Calculated properties

1. As dangling-bond defect (two As–Ga back bonds, one As–In) after F addition, in the interfacial region of Al$_{2}$O$_{3}$ on In$_{0.5}$Ga$_{0.5}$As(110), 1.0 Å into the In0.5Ga0.5As from interface 2, the lower (110) face of In0.5Ga0.5As against Al2O3: DFT-r2SCAN (remark: one site in one model; one charge is only metastable; a lower structure may be missing; the passivant also bonds to other atoms; the passivant doesn't stay bonded at the defect; the defect moves or rebonds away from this site; the same calculation in HSE06 missed its lab check) transition level above valence band of In0.5Ga0.5As (0/-2) -0.01 eV